First-principles data

Compound; Symmetry; System; Theory; Remark; Result
tetragonal Zn4Cu2Mg; I4/mmm; -; r2SCAN; -; "lattice parameter a 6.364 Å; unit-cell parameter c 4.908 Å"
rhombohedral Zn2Au4LaMg; R-3m; -; r2SCAN; -; "lattice parameter a 4.477 Å; unit-cell parameter c 26.99 Å"
tetragonal WRb2ClBr5; I4mm; -; r2SCAN; -; "lattice parameter a 7.434 Å; unit-cell parameter c 10.30 Å"
orthorhombic Ag11CdY6Sr12; Amm2; -; r2SCAN; -; "lattice parameter a 14.28 Å; unit cell dimension b 11.57 Å; unit-cell parameter c 11.53 Å"
RbK2TeH; P4/mmm; Bi substituting for Te, 1 in 8; r2SCAN; -; "lattice parameter a 5.418 Å; unit-cell parameter c 5.544 Å; average distance from the dopant site to its 12 nearest neighbors 3.908 Å; relative variation of the volume per atom 1.167 %"
cubic Ni5CuSe8; F-43m; Sn(Ni) defect (4-fold site), 5% Sn; r2SCAN; -; "lattice parameter a 10.08 Å; average distance from the dopant site to its 4 nearest neighbors 2.619 Å; relative variation of the volume per atom 2.785 %"
hcp cobalt metal; P6_3/mmc; Cr(Co) defect, 1 in 36; PBEsol; doubtful; "lattice parameter a 2.459 Å; unit-cell parameter c 3.962 Å; average distance from the dopant site to its 12 nearest neighbors 2.451 Å; relative variation of the volume per atom -0.125 %"
wurtzite InP; P63mc; Hg substituting for In, 1 in 24; r2SCAN; -; "lattice parameter a 4.165 Å; unit-cell parameter c 6.847 Å; average distance from the dopant site to its 4 nearest neighbors 2.553 Å; relative variation of the volume per atom -0.141 %"
YCu6Ge2; P4/mmm; Pb substituting for Ge, 1 in 8; r2SCAN; -; "lattice parameter a 4.055 Å; unit-cell parameter c 8.098 Å; average distance from the dopant site to its 5 nearest neighbors 2.592 Å; relative variation of the volume per atom 2.530 %"
orthorhombic Ni4PtLa; Cmmm; -; r2SCAN; -; "lattice parameter a 4.903 Å; unit cell dimension b 9.095 Å; unit-cell parameter c 4.004 Å; crystal density 10.58 g/cc; average nearest-neighbour interatomic distance 2.526 Å; Ni–neighbour distance averaged over the 8 closest atoms 2.509 Å"
monoclinic V3Ti2ZrC6; C2/m; -; r2SCAN; -; "lattice parameter a 15.79 Å; unit cell dimension b 3.041 Å; unit-cell parameter c 5.279 Å"
tetragonal CaPbTe2; P4/mmm; -; HSE06; -; "lattice parameter a 4.565 Å; unit-cell parameter c 6.462 Å; crystal density 6.196 g/cc; average nearest-neighbour interatomic distance 3.228 Å; Pb–neighbour distance averaged over the 6 closest atoms 3.229 Å"
orthorhombic lithium iron orthosilicate (Li2FeSiO4); Pmn2_1; Sb(Fe) defect, 1 in 4; r2SCAN; -; "lattice parameter a 6.489 Å; unit cell dimension b 5.275 Å; unit-cell parameter c 4.938 Å; average distance from the dopant site to its 4 nearest neighbors 2.132 Å; relative variation of the volume per atom 3.493 %"
triclinic MoNb2TaS8; P1; Fe(Nb) defect (site 2 of 2), 1 in 4; rVV10; -; "lattice parameter a 3.292 Å; unit cell dimension b 5.748 Å; unit-cell parameter c 12.68 Å; average distance from the dopant site to its 6 nearest neighbors 2.362 Å; relative variation of the volume per atom -2.402 %"
tetragonal NiHfSi2; P4/nmm; Ag(Ni) defect, 1 in 8; r2SCAN; -; "lattice parameter a 3.683 Å; unit-cell parameter c 8.848 Å; average distance from the dopant site to its 12 nearest neighbors 2.685 Å; relative variation of the volume per atom 1.600 %"
C49-titanium disilicide; -; Mo(Si) defect (12-fold site), 25% Mo; r2SCAN; -; "lattice parameter a 3.869 Å; unit cell dimension b 13.01 Å; unit-cell parameter c 3.502 Å; average distance from the dopant site to its 12 nearest neighbors 2.732 Å; relative variation of the volume per atom 3.526 %"
Fe2CoNi2; R-3m; -; r2SCAN; -; "lattice parameter a 2.509 Å; unit-cell parameter c 30.64 Å; crystal density 8.586 g/cc; average nearest-neighbour interatomic distance 2.485 Å; shortest interatomic distance 2.478 Å"
orthorhombic Ag4CaP2; Cmmm; -; PBEsol; -; "lattice parameter a 4.106 Å; unit cell dimension b 14.72 Å; unit-cell parameter c 4.098 Å"
rhombohedral BiSrBaSbO6; R3; -; r2SCAN; -; "lattice parameter a 6.049 Å; unit-cell parameter c 14.47 Å"
orthorhombic ZnYCsSe3; Cmcm; Sb(Se) defect (4-fold site), 1 in 18; r2SCAN; -; "lattice parameter a 4.173 Å; unit cell dimension b 16.31 Å; unit-cell parameter c 10.96 Å; average distance from the dopant site to its 4 nearest neighbors 2.864 Å; relative variation of the volume per atom 1.696 %"
trigonal ordered Ge0.5Si2.5C; P3m1; S(C) defect (next to 4 Si), 1 in 8; r2SCAN; -; "lattice parameter a 3.508 Å; unit-cell parameter c 11.81 Å; relative variation of the volume per atom 4.551 %"
orthorhombic AlPt2; Pnma; Sn(Al) defect, 1 in 8; r2SCAN; -; "lattice parameter a 5.464 Å; unit cell dimension b 4.087 Å; unit-cell parameter c 8.016 Å; average distance from the dopant site to its 10 nearest neighbors 2.755 Å; relative variation of the volume per atom 2.252 %"
orthorhombic CdCu2SiS4; Pmn2_1; Sn(S) defect (site 2 of 3), 1 in 16; r2SCAN; -; "lattice parameter a 7.573 Å; unit cell dimension b 6.517 Å; unit-cell parameter c 6.359 Å; average distance from the dopant site to its 4 nearest neighbors 2.602 Å; relative variation of the volume per atom 2.625 %"
Ti2IrCo; R-3m; Zr substituting for Ti, 1 in 16; PBEsol; -; "lattice parameter a 4.295 Å; unit-cell parameter c 10.52 Å; average distance from the dopant site to its 8 nearest neighbors 2.702 Å; relative variation of the volume per atom 1.366 %"